Formula, Symmetry, Case, Functional, Remark, Result
"cleavage of fluorine from surface-bound SiF4, with SiF3 and F both staying adsorbed, on NiSi2(111) terminated by silicon", -, -, r2SCAN+rVV10//rev-vdW-DF2, not checked against measurements, reaction energy (each species adsorbed separately) -0.65 eV
short-circuited MoN(0001)/ZrO2(111)/MoN(0001) capacitor with a polar Pca2_1 film and Mo-terminated electrodes, -, "monodomain ferroelectric 6 cation layers thick, NiAs-phase MoN strained to be commensurate with it, sharp interfaces, zero of polarization at cubic fluorite", r2SCAN+rVV10, not checked against measurements, lower principal strain of the electrode to fit the film (positive if tensile) -5.0 %; higher principal strain of the electrode to fit the film (positive if tensile) -2.5 %
amorphous 3:1:2 indium-gallium-zinc oxide, -, nearest metal to an H on metal at an O vacancy holding one H (charge -1; with two electrons trapped on metals), r²SCAN, such values missed their lab check; a learned potential made the glass; some sites may ionize in a larger cell; most sites are probably less stable than at charge +1, size of the quadrupole coupling C_Q of ⁶⁷Zn (mean over 4 sites where that is Zn) 18.9 MHz; size of the quadrupole coupling C_Q of ⁶⁷Zn (lowest of 4 sites where that is Zn) 14.9 MHz; size of the quadrupole coupling C_Q of ⁶⁷Zn (highest of 4 sites where that is Zn) 21.6 MHz; scatter (1σ) of the size of the quadrupole coupling C_Q of ⁶⁷Zn (over 4 sites where that is Zn) 2.9 MHz
amorphous Ga2O3 (a-Ga2O3), -, "O atom (bonded to 3 Ga; 3.22 Å from the defect) at an O vacancy holding one H (charge -1; as H on metal; the missing O was bonded to 3 Ga; nearest metals Ga at 1.6 Å, Ga at 1.9 Å, Ga at 2.4 Å, Ga at 3.2 Å and Ga at 3.5 Å)", LAK on r2SCAN geometries, "such values missed their lab check; a learned potential made the glass; metals trap two of the electrons, and in HSE06 such forms are almost never as stable as charge +1", quadrupole coupling C_Q of ¹⁷O 2.93 MHz
In-doped monoclinic HfO2 (P21/c) with In on 18.8% of cation sites and charge-compensating vacancies on 4.69% of O sites, -, "zero external stress, random alloy modelled by one Hf26In6O61 SQS", r2SCAN+rVV10, not checked against measurements, mean optical permittivity 4.44
tetragonal (P42/nmc) Hf0.5Zr0.5O2 with Al on 12.5% of the cation sites and Ta on 12.5% of the cation sites, -, "stress-free, one quasi-random Hf12Zr12Al4Ta4O64 cell", r2SCAN+rVV10, "not checked against measurements; the tetragonal cell is distorted, and is tetragonal only on average", shortest edge of the pseudocubic cell 5.010 Å; middle edge of the pseudocubic cell 5.041 Å; longest edge of the pseudocubic cell 5.228 Å
SmScO3 in its perovskite form, -, "Pnma (No. 62), unstressed, pseudo-cubic axes ordered a ≤ b ≤ c", LDA, this method missed its lab check, lattice constant a 3.919 Å; lattice constant b 3.940 Å; lattice constant c 3.940 Å; volume per formula unit 60.77 Å³
clean Cu(111) surface, -, "reaction CH3O3S* + H2 → MeSO3H + H* at a full inhibitor layer of methanesulfonic acid (bound by MeSO3H → CH3SO3* + ½ H2; 5.4 per nm²), supercell area 1.48 nm², p_gas = 10 Pa", transition-state theory on rev-vdW-DF2//r2SCAN+rVV10, r2SCAN+rVV10 missed its lab check on layers' densities and losses, Arrhenius activation energy of the reaction from the adsorbed state (250 °C) 0.44 eV; log10 of the rate constant of the reaction from the adsorbed state in s⁻¹ (250 °C) 8.2; log10 of the reverse rate constant in s⁻¹ (250 °C) 4.7; Arrhenius activation energy of desorption of the gaseous product (250 °C) 0.70 eV; log10 of the rate constant of desorption of the gaseous product in s⁻¹ (250 °C) 12.0; log10 of the reaction probability per collision (250 °C) -9.2
BaRu2P2 (barium ruthenium phosphide), "I4/mmm, No. 139", DFT-r2SCAN optimised crystal structure, PBEsol + Boltzmann transport with a constant mean free path, not checked against measurements, "transverse orbital magnetoresistance Δρ/ρ (averaged over three axes, with field times mean free path at 100 T nm) 0.38 %; transverse orbital magnetoresistance Δρ/ρ (averaged over three axes, with field times mean free path at 1000 T nm) 21 %; longitudinal orbital magnetoresistance Δρ/ρ (averaged over three axes, with field times mean free path at 100 T nm) 0.13 %; longitudinal orbital magnetoresistance Δρ/ρ (averaged over three axes, with field times mean free path at 1000 T nm) 5.1 %"
"layered hexagonal GaN doped with 4.17 cat% B, held flat", -, "zero external stress, random alloy modelled by one Ga46B2N48 SQS", r2SCAN+rVV10, -, mean Bader charge of Ga 1.70 e; mean Bader charge of B 2.26 e; mean Bader charge of N -1.72 e
β-Si3N4(0001) covered with NH2 (6.0 nm⁻²) and NH (6.0 nm⁻²), -, "band of the symmetric N-H stretch of weakly hydrogen-bonded NH2 bonded to Si (4 modes per cell) at the reacting site before the step N-MoF5* + NH3 → N-MoF4(NH2)* + HF (earlier: MoF6 binds at N-H and loses F as HF; one surface proton had also moved), slab model with a cell area of 1.5 nm²", rev-vdW-DF2, such values missed their lab check in r2SCAN+rVV10, harmonic wavenumber (intensity-weighted mean) 3413 cm-1
the gas-phase reaction Al(CH2CHCH2)I2 → AlI + CH2CHCH2I, -, -, ωB97M-V//PBE0-D3(BJ), not checked against measurements, reaction enthalpy at 298 K 246.0 kJ/mol
Ge, -, "S_Ge–O_i pair, at the measured lattice, charge 0, C1 symmetry, local vibrational mode: the 3rd highest of 4, mainly a stretch of Ge-S", RPBE, -, "harmonic wavenumber (64-site cell, one k-point) 339 cm-1"
amorphous 5:1:6 indium-gallium-zinc oxide, -, "In atom (bonded to 5 O at 2.03 to 2.32 Å), quenched structure 2, no defects", LAK on r2SCAN geometries, "such values missed their lab check, which had only other elements; a learned potential made the glass", quadrupole coupling C_Q of ¹¹⁵In -247 MHz
ZrO2 (polar orthorhombic Pca2₁) doped with Al on 6.25% of the cation sublattice and charge-balanced by vacancies on 1.56% of O sites, -, "zero external stress, random alloy modelled by one Zr30Al2O63 SQS", HSE06, not checked against measurements, lattice constant a 5.260 Å; lattice constant b 5.038 Å; lattice constant c 5.067 Å
breakup of the free negative ion CrO2(NH2)2⁻ into CrO(NH2)2⁻ and O fragments, -, -, ωB97M-V//ωB97X-D3(BJ), "not checked against measurements; unsure, as CCSD(T) disagrees; the double hybrid and the other functionals disagree", dissociation energy at 0 K 5.21 eV